First-principles data

Within r2SCAN+rVV10, Zr(NMe2)4 adsorbed on amorphous SiO2 with 4.1 Si-CH3 per nm² (molecular adsorption, coverage 0.69 nm⁻²) (remark: one small patch, and a learned potential made the glass) is found to have a sum of the net atomic Bader charges over the adsorbate of 0.03 e and a vacuum level shift ΔE_vac due to adsorption of 0.12 eV. cyclic CCHCHCHCH adsorbed on the Mo(111) surface was studied in rev-vdW-DF2, where its Bader net charge Q_ads equals -0.97 e, its ΔΦ_ads at an area of 1.2 nm² per adsorbate equals -0.22 eV and its ω_max of the adsorbate (harmonic) equals 3148 cm-1. Within r2SCAN+rVV10, CH4 adsorbate on the clean (0001) surface of cobalt (molecular adsorption, coverage 1.19 nm⁻²) is found to have a sum of the net atomic Bader charges over the adsorbate of -0.02 e, a work function change upon adsorption of -0.15 eV and an absolute Hirshfeld spin moment of the adsorbate of 0.01 μ_B. Within r2SCAN+rVV10, Co(CO)3(NO) adsorbate on the clean (110) surface of tungsten (molecular adsorption, coverage 0.88 nm⁻²) is found to have a sum of the net atomic Bader charges over the adsorbate of -3.14 e and a work function change upon adsorption of 0.28 eV. Within r2SCAN+rVV10, H2O adsorbed on GaN(0001), with H on three in four of the top Ga atoms (coverage 0.95 per nm², intact) (remark: the slab has an unscreened polarization field) is found to have a sum of the net atomic Bader charges over the adsorbate of 0.05 e and a vacuum level shift ΔE_vac due to adsorption of -0.54 eV. Within rev-vdW-DF2, RuCl2(CO) on Cl/Ru(0001) at an Cl precoverage of 5.9 atoms/nm² (periodic surface cell of 1.02 square nanometres) (remark: an adsorbed state may be short-lived) is found to have a Bader net charge Q_ads of -0.38 e, an adsorption-induced work function change of 0.37 eV and an ω_max of the adsorbate (harmonic) of 1956 cm-1. HF adsorbed on bare NiAl(110) (coverage 1.08 per nm², intact) was studied in r2SCAN+rVV10, where its sum of the net atomic Bader charges over the adsorbate equals -0.12 e and its work function change upon adsorption equals -0.08 eV. Cp adsorbed on Si-terminated C54-TiSi2(111) was studied in rev-vdW-DF2 (remark: the surface itself rearranges), where its Bader net charge Q_ads equals -0.40 e, its ΔΦ_ads at an area of 1.36 nm² per adsorbate equals -0.41 eV and its ω_max of the adsorbate (harmonic) equals 3148 cm-1. CH3O adsorbate on Mo5Si3(110), Si-terminated was studied in rev-vdW-DF2, where its Bader net charge Q_ads equals -0.56 e, its ΔΦ_ads at an area of 1.01 nm² per adsorbate equals -0.38 eV and its ω_max of the adsorbate (harmonic) equals 3001 cm-1. Within rev-vdW-DF2, CHC on CO/Rh(111) at a precoverage of 4.0 CO/nm² (periodic surface cell of 1.01 square nanometres) is found to have a Bader net charge Q_ads of -0.45 e, an adsorption-induced work function change of -0.26 eV and an ω_max of the adsorbate (harmonic) of 3068 cm-1. SiH3Cl adsorbed on amorphous Al2O3 with 7.2 OH per nm² (coverage 0.90 per nm², intact) was studied in r2SCAN+rVV10 (remark: one small patch, and a learned potential made the glass; the surface is metastable, as it has a lower form; a bond of the surface opens), where its sum of the net atomic Bader charges over the adsorbate equals 0.02 e and its vacuum level shift ΔE_vac due to adsorption equals 0.24 eV. the Al(C2H5)F adsorbate on the Al/Ir-terminated IrAl(110) facet was studied in rev-vdW-DF2, where its Bader net charge Q_ads equals 0.49 e, its ΔΦ_ads at an area of 1.02 nm² per adsorbate equals -0.17 eV and its ω_max of the adsorbate (harmonic) equals 2974 cm-1. Within rev-vdW-DF2, (CH3)3CNH adsorbate on Al3Ta(110), Al-terminated is found to have a Bader net charge Q_ads of -0.92 e, a ΔΦ_ads at an area of 1.4 nm² per adsorbate of -0.38 eV and an ω_max of the adsorbate (harmonic) of 3252 cm-1. Within r2SCAN+rVV10, SiCl4 on TiN(111) capped by 1 ML O in the N lattice sites of the next layer (molecular adsorption, coverage 1.08 nm⁻²) (remark: an idealized termination) is found to have a sum of the net atomic Bader charges over the adsorbate of 0.02 e and a work function change upon adsorption of -0.05 eV. an otherwise bare InP(110) slab with adsorbed methanol (molecular adsorption, coverage 0.68 nm⁻²) was studied in r2SCAN+rVV10, where its sum of the net atomic Bader charges over the adsorbate equals 0.00 e and its vacuum level shift ΔE_vac due to adsorption equals -0.39 eV. atomic boron adsorbed on CoSi(100) exposing both Co and Si atoms was studied in rev-vdW-DF2, where its Bader net charge Q_ads equals -1.30 e, its ΔΦ_ads at an area of 1.17 nm² per adsorbate equals 0.04 eV and its ω_max of the adsorbate (harmonic) equals 796 cm-1. the B2 adsorbate on the Al/Sc-terminated Al3Sc(111) facet was studied in rev-vdW-DF2 (remark: the surface itself rearranges; an adsorbed atom has sunk below the surface), where its Bader net charge Q_ads equals -3.89 e, its ΔΦ_ads at an area of 1.16 nm² per adsorbate equals 0.00 eV and its ω_max of the adsorbate (harmonic) equals 844 cm-1. SiI2CH3 on Cu(111) was studied in rev-vdW-DF2 (remark: some starts fell apart, so it may be short-lived), where its Bader net charge Q_ads equals -0.24 e, its ΔΦ_ads at an area of 0.9 nm² per adsorbate equals -0.48 eV and its ω_max of the adsorbate (harmonic) equals 2991 cm-1. Within rev-vdW-DF2, CH3CH2CH2 bound to the Si-terminated (210) face of TiSi (unit cell with b < c < a) is found to have a Bader net charge Q_ads of -0.63 e, a ΔΦ_ads at an area of 0.97 nm² per adsorbate of -0.79 eV and an ω_max of the adsorbate (harmonic) of 3017 cm-1. Within r2SCAN+rVV10, MoO2Cl2/Si(100)-(2×1)-F (one F bonded to each dimer atom) (molecular adsorption, coverage 0.85 nm⁻²) (remark: a bond of the surface opens; some Bader basins are ill defined) is found to have a sum of the net atomic Bader charges over the adsorbate of -0.89 e. InMe3 adsorbed on a free monolayer of h-BN (molecular adsorption, coverage 0.74 nm⁻²) was studied in r2SCAN+rVV10, where its sum of the net atomic Bader charges over the adsorbate equals -0.02 e and its vacuum level shift ΔE_vac due to adsorption equals 0.19 eV. Within r2SCAN+rVV10, NF3 on fluorinated wurtzite ZnO(10-10), surface F density 11.9 × 10¹⁴ cm⁻² (molecular adsorption, coverage 0.75 nm⁻²) (remark: the surface is metastable, as it has a lower form; at best metastable, as a reacted form is lower in r2SCAN+rVV10) is found to have a sum of the net atomic Bader charges over the adsorbate of 0.00 e and a vacuum level shift ΔE_vac due to adsorption of -0.12 eV. Within rev-vdW-DF2, CCN on Si-terminated RhSi(011) (MnP prototype, axes b < a < c) is found to have a Bader net charge Q_ads of -1.58 e, a ΔΦ_ads at an area of 1.58 nm² per adsorbate of 0.14 eV and an ω_max of the adsorbate (harmonic) of 1815 cm-1. Within rev-vdW-DF2, the Rh(CH2CHCH2)(CH2CHCH) adsorbate on the Al/Rh-terminated RhAl(110) facet is found to have a Bader net charge Q_ads of -1.02 e, a ΔΦ_ads at an area of 1.01 nm² per adsorbate of -0.85 eV and an ω_max of the adsorbate (harmonic) of 3118 cm-1.